Calculations on (100) cleavage through a layer of interstitial F in copper (Fm-3m, #225) (F coverage 3.92 atoms nm⁻² or 1 per 4 primitive 1×1 cells, no net cell charge, cleavage through a 1.79 Å interlayer gap) with RPBE on rescaled r2SCAN geometries (remark: not checked against measurements) yield a change in the relaxed work of separation per F atom (its segregation energy from the crystal to the new surface, negative if it embrittles) of -3.07 eV, a relative change in the relaxed work of separation (from the pure crystal's) of -73.1 % and a relaxed work of separation (both faces together) of 0.668 J/m². With r2SCAN, we obtain for Hf on Si's site next to interstitial F in alpha-quartz SiO2 (P3221) (net spin 0 μB at charge +1 and 1 μB at charge 0, in a metastable form at charge 0) (remark: it has rearranged away from the named sites; the same atoms are lower as another defect; one vibration describes it poorly; one charge would lose its carrier to a band; from an extrapolated curve; such barriers missed their lab check, and real ones can be far lower) a classical capture barrier from the configuration-coordinate curves (electron capture at charge +1) of 0.04 eV and a classical capture barrier from the configuration-coordinate curves (hole capture at charge 0) of 1.53 eV. Calculations on Pd diffusion along the coincidence interface of Cu(111) with Ru(0001) (matched at 13:12 surface cells, rotated by 16.1°, Ru strained by -2.7% and -2.7%) with PBEsol (remark: the same calculation in r2SCAN missed its lab check; an idealized interface) yield an energy of the substitutional Pd above the most stable state of Pd there of 0.00 eV and an energy of the pair of substitutional Pd and a vacancy on Cu sites above the most stable state of Pd there of 0.92 eV. With r2SCAN, we obtain for diffusion of the interstitial B along the Σ5 (210)[001] symmetric tilt grain boundary in CsCl-type RuAl (remark: not checked against measurements) a segregation energy from the same defect in bulk RuAl (negative if bound) of -1.20 eV. With PBE0-D3(BJ)//ωB97X-D3(BJ), we obtain for the bimolecular oxidative-addition reaction between RhH(PF₃)₃(g) and NH₃(g) producing RhH₂(NH₂)(PF₃)₃(g) (remark: the same calculation in ωB97M-V missed its lab check on activation energies; the saddle lies below the product) an activation enthalpy at 298 K (from separated reactants, singlet path) of 121.3 kJ/mol. Calculations on wurtzite GaN alloyed with Mg and Hf at 16.7% and 16.7% of the cation sites, respectively ((0001) film, in-plane biaxial strain -2%, a single quasi-random Ga₃₂Mg₈Hf₈N₄₈ configuration, best (lowest) unconstrained path found for reversing P in 48 f.u.) with r2SCAN+rVV10 yield a volume per cation site (at the transition state) of 24.23 Å³, a c/a ratio (at the transition state) of 1.688 and a calculated band gap (at the transition state) of 2.03 eV. With r2SCAN+rVV10, we obtain for the etch step (*N)2Si(OH)2 + H2O(g) + H2O(g) → (*N)Si(OH)3 + *NH + H2O(g) (H2O breaking the Si-N back bond, with a second H2O as the proton's relay; once the site has reacted with 1 H2O; the site also has a dative bond to *NH2) on OH/NH-terminated β-Si₃N₄(0001) (6.0 OH/nm², 6.0 NH/nm²) (in-plane cell area of 1.50 nm²) (remark: includes the relief of any strain from the step before; one edge is a state of the slab's back; the surface is metastable, as it has a lower form) a highest occupied level of the slab (after the step, with any gaseous product gone, relative to vacuum) of -6.39 eV and a lowest unoccupied level of the slab (after the step, with any gaseous product gone, relative to vacuum) of -1.79 eV. With HSE06 (partly with r2SCAN force constants) + T-matrix, we obtain for a vacant Si lattice site in 3C-silicon carbide (charge state +2) (remark: not checked against measurements; the defect's scattering is probably a little low; a charged defect's resonance can depend on the cell's size; the change in the bonds probably reaches beyond the atoms calculated; rough, as its electronic state depends on the k-points; a lower structure may have been missed; this charge state may not be the stable one) a lowest resonant phonon-scattering frequency (sharp or broad, from the scattering phase shifts) of 11 THz.